Simulation summary

PET-OMAD-S (machine-learned potential) run on orthorhombic Y3GaSe2 (space group Immm), +2% (001) biaxial strain finished: average volume per atom = 24.3 Å³ per atom
PBEsol+U run on hexagonal LuNiAs (space group P63/mmc) finished: average volume per atom = 16.8 Å³ per atom
r2SCAN meta-GGA run on tetragonal Si2C3 (space group I-4m2), at 10 GPa finished: average volume per atom = 9.1 Å³ per atom
DD-PBE0 run on tetragonal NaLiRaSnSe4 (space group I-4) finished: computed minimum vertical band gap = 3.294 eV
r2SCAN meta-GGA run on CdHg2STe2 (space group C222) finished: lowest q = 0 optical phonon frequency ν_opt (minus sign if imaginary) = -34.22 cm⁻¹
HSEsol+SOC run on cubic HfTaNbCu (space group F-43m) finished: computed bandgap energy = 0.00 eV
GGA-PBEsol run on Hf2Ge (space group I4/mcm), +3% shear strain between [001] and [110] finished: D(E) averaged from about 0.2 eV below to about 0.2 eV above E_F = 0.391 states/eV per atom, ΔE vs. the undeformed cell = 6.256 meV per atom, shear stress component = 3.543 GPa
r²SCAN+D3(BJ) run on trigonal HfTi2S6 (space group P-31m) (remark: without LO-TO splitting) finished: top zone-centre optical mode = 358 cm⁻¹
SevenNet-l3i5 (machine-learned potential) run on tetragonal FePtP (space group P4/nmm) finished: average volume per atom = 12.9 Å³ per atom
MN12-SX run on Ir5Al3 (space group Cmmm) finished: D(E) averaged from about 0.2 eV below to about 0.2 eV above E_F = 0.336 states/eV per atom
GGA-PBEsol run on hexagonal Zr5VC2N4 (space group P-6m2) finished: D(E) averaged from about 0.4 eV below to about 0.4 eV above E_F = 0.297 states/eV per atom, arithmetic mean of the Voigt and Reuss shear moduli = 138.4 GPa, isotropic Young's modulus in the Voigt–Reuss–Hill (VRH) scheme = 351.3 GPa, elastic stiffness c11 = 466.1 GPa, elastic stiffness c12 = 150.8 GPa, elastic stiffness c13 = 124.8 GPa
OFR2 run on cubic MgMn4Sn (space group F-43m) finished: computed bandgap energy = 0.00 eV
r²SCAN0 run on SrGeSSe (space group P4/mmm) finished: computed bandgap energy = 1.85 eV
MACE-MPA-0 (machine-learned potential) run on trigonal NaLi2AcP2 (space group P-3m1) finished: arithmetic mean of the Voigt and Reuss shear moduli = 37.04 GPa, isotropic Young's modulus in the Voigt–Reuss–Hill (VRH) scheme = 89.55 GPa, elastic stiffness c11 = 109.5 GPa, elastic stiffness c12 = 25.30 GPa, elastic stiffness c13 = 30.63 GPa, elastic stiffness c33 = 74.56 GPa
PET-OMat-S (machine-learned potential) run on rhombohedral Cd2Hg2ZnSe5 (space group R3m), +2.4% (10-10) biaxial strain (remark: without LO-TO splitting) finished: top zone-centre optical mode = 194 cm⁻¹
AM05 run on delafossite CuInO2 (space group R-3m) finished: computed bandgap energy = 0.39 eV
PET-OMat-S (machine-learned potential) run on cubic MgTe (space group F-43m), +0.8% [001] uniaxial strain finished: κ_l,avg (300 K) = 14.38 W/mK, basal-plane (⊥ c) lattice thermal conductivity at room temperature = 14.13 W/mK, c-axis lattice thermal conductivity at room temperature = 14.89 W/mK, Tr(κ_L)/3 at room temperature with zero isotopic mass variance = 14.89 W/mK
MACE-MPA-0 (machine-learned potential) run on MgTiTa (space group P4/nmm) finished: elastic stiffness c44 = 55.76 GPa, Poisson's ratio (Voigt–Reuss–Hill average) = 0.330, longitudinal sound speed in the polycrystalline material = 3.915 km s⁻¹, transverse sound velocity v_t of the polycrystalline aggregate = 1.974 km s⁻¹, Debye characteristic temperature from elastic data = 244.5 K
DFT-LDA run on Rb2N2F (space group C2/m) finished: D(E) averaged from about 0.4 eV below to about 0.4 eV above E_F = 0.366 states/eV per atom
HSE06 hybrid DFT run on trigonal AlB3P2As2 (space group P3m1), +2% (0001) biaxial strain finished: lowest q = 0 optical phonon frequency ν_opt (minus sign if imaginary) = 74.77 cm⁻¹
DFT-LDA run on tetragonal AgIn3As2S2 (space group P-4m2) finished: average volume per atom = 25.4 Å³ per atom
MACE-MPA-0+D3(BJ) (machine-learned potential) run on Al4SiGe3P4 (space group Cm), -2% biaxial strain in the (001) plane finished: average volume per atom = 20.4 Å³ per atom
GGA-PBEsol run on orthorhombic Zr2AuZn (space group Pmm2) finished: D(E) averaged from about 0.2 eV below to about 0.2 eV above E_F = 0.922 states/eV per atom, Fermi-surface average of v_F = 2.981 10⁵ m/s, arithmetic mean of the Voigt and Reuss shear moduli = 28.66 GPa, isotropic Young's modulus in the Voigt–Reuss–Hill (VRH) scheme = 79.77 GPa, unscreened plasma energy averaged over polarisation directions = 3.971 eV, orientationally averaged ρλ figure of merit = 13.38 10⁻¹⁶ Ω m²
vdW-DF-cx run on cubic CaAlF6 (space group Fm-3m) (remark: without LO-TO splitting) finished: top zone-centre optical mode = 586 cm⁻¹
r²SCAN+SOC run on Nb3AlCN (space group P-3m1) finished: average volume per atom = 13.3 Å³ per atom
HSE06 hybrid DFT run on cubic TiPdCuIn (space group F-43m) finished: formation energy per atom = -0.47 eV/atom
r2SCAN meta-GGA run on Mg3Sr (space group Fm-3m) finished: D(E) averaged from about 0.2 eV below to about 0.2 eV above E_F = 0.597 states/eV per atom, Fermi-surface average of v_F = 5.752 10⁵ m/s, unscreened plasma energy averaged over polarisation directions = 4.448 eV, orientationally averaged ρλ figure of merit = 17.02 10⁻¹⁶ Ω m²
HSE06 hybrid DFT run on LaRhSi (space group P4/nmm) (remark: doubtful: it relaxed to a cell whose proportions differ from the given one's by over 8%) finished: elastic stiffness c44 = 38.66 GPa, Poisson's ratio (Voigt–Reuss–Hill average) = 0.184, longitudinal sound speed in the polycrystalline material = 4.311 km s⁻¹, transverse sound velocity v_t of the polycrystalline aggregate = 2.683 km s⁻¹, Debye characteristic temperature from elastic data = 314.0 K
r2SCAN meta-GGA run on orthorhombic La2Ag3AuSi4 (space group C222) (remark: without LO-TO splitting) finished: top zone-centre optical mode = 425 cm⁻¹
HSE06 hybrid DFT run on tetragonal Na3PO4 (space group I-42m) finished: average volume per atom = 13.6 Å³ per atom
GGA-PBEsol run on rhombohedral CsCu2BiCl6 (space group R-3) (remark: without LO-TO splitting) finished: top zone-centre optical mode = 278 cm⁻¹
HSE06 hybrid DFT run on TaCoCu4 (space group F-43m), on the lattice of TaIrCu4 (remark: doubtful: the cells may be in different spin or electronic states, so their differences needn't come from the stated change) finished: lowest q = 0 optical phonon frequency ν_opt (minus sign if imaginary) = 86.29 cm⁻¹